| Compound | System | Theory | Remark | Result |
|---|---|---|---|---|
| perovskite SrTiO3 with 1 Ge for Ti in 4 formula units | stress-free, space group P4/m | r2SCAN+rVV10 | not checked against measurements | avg. bond distance for Sr 2.731 Å; shortest Sr–ligand distance 2.665 Å; effective CN of Sr atoms 11.8; largest deviation of Sr from its ideal lattice site 0.02 Å; avg. bond distance for Ge 1.904 Å; shortest Ge–ligand distance 1.902 Å |
| layered Ruddlesden-Popper perovskite Sr2TiO4 | (001) film at -0.5% biaxial strain, space group I4/mmm | r2SCAN+rVV10 | not checked against measurements | avg. bond distance for Sr 2.658 Å; shortest Sr–ligand distance 2.471 Å; effective CN of Sr atoms 8.7; largest deviation of Sr from its ideal lattice site 0.04 Å; avg. bond distance for Ti 1.947 Å; shortest Ti–ligand distance 1.928 Å |